DFT results

triclinic C12H12Cu2N2O10 in P-1 by HSE06 → size of the largest magnetic moment inside any copper atomic sphere 0.74 μB
monoclinic HgZnS2 in Cm by r2SCAN shifted to the HSE06 gap → calculated absorption threshold measured from the band-gap energy 0.08 eV, optical absorption edge at 10 μm⁻¹ (direct transitions only) 2.78 eV, α_dir(589 nm) 5.6 per μm, maximum theoretical PV efficiency for a 0.5-micrometer-thick absorber (direct absorption only) 28.8 %
La3IrPt2 in C2/m by r²SCAN → D(E_F) 0.55 per eV per atom
hexagonal Hf2PdP2 in P6_3/mmc by r²SCAN → Pd–P nearest-neighbor distance 2.26 Å, Hf–P nearest-neighbor distance 2.62 Å
tetragonal Sr2Ag3AuAl4 in P-4m2 by r²SCAN (remark: metallic, and in good metals electrons carry most of the heat) → bulk/shear modulus ratio 2.59, longitudinal sound velocity v_L 4.05 km s⁻¹, transverse wave speed c_T 2.05 km s⁻¹, average speed of sound 2.30 km s⁻¹, Debye temp. 245 K, minimum lattice contribution to the thermal conductivity 0.58 W/(m·K)
genthelvite (Zn4Be3Si3O12S) by r²SCAN → Be–O nearest-neighbor distance 1.63 Å, Si–O nearest-neighbor distance 1.63 Å, Zn–O nearest-neighbor distance 1.97 Å, Zn–S nearest-neighbor distance 2.33 Å
Y8As3PS3 in R-3m by r²SCAN → average imaginary part of the interband relative permittivity (800–2500 nm) 16
Ca2Pt4Ge3Sb in P-4m2 by r²SCAN → hyperbolic spectral bandwidth Δ(ħω) 0.00 eV, average imaginary part of the interband relative permittivity (800–2500 nm) 33
Rb2PbO3 in Pnma by r2SCAN+SOC → SOC-induced valence-band spin splitting 0.00 meV, valence-band spin-splitting coefficient α 0.00 eV Å, SOC-induced conduction-band spin splitting 0.00 meV, conduction-band spin-splitting coefficient α 0.00 eV Å
trigonal Cs3Ac(AsO4)2 in P-3m1 by r²SCAN → Cs 5p orbital occupancy per atom 5.9, band center ε_5p − E_VBM of occupied Cs states -6.55 eV, Ac 6d orbital occupancy per atom 1.2, band center ε_6d − E_VBM of occupied Ac states -2.95 eV, Ac 5f orbital occupancy per atom 0.5, band center ε_5f − E_VBM of occupied Ac states -2.14 eV
cubic BaSrAuSb in F-43m by r2SCAN+rVV10 shifted to the HSE06 gap → n_∞ 4.05, ε_∞ 16.4, index of refraction at 589 nm 3.01, optical absorption edge at 1 μm⁻¹ (direct transitions only) 1.34 eV, calculated absorption threshold measured from the band-gap energy 0.44 eV, optical absorption edge at 10 μm⁻¹ (direct transitions only) 1.35 eV
tetragonal Nb4Ru5Al in P4/mmm by r²SCAN → unscreened Drude ħω_p 4.28 eV, smallest eigenvalue of the unscreened plasma frequency tensor 2.13 eV, lowest plasmon frequency 14.17 eV, solar absorptance α_s (opaque) 41 %, luminous transmittance of a 10 nm thick film 13 %, hyperbolic spectral bandwidth Δ(ħω) 0.00 eV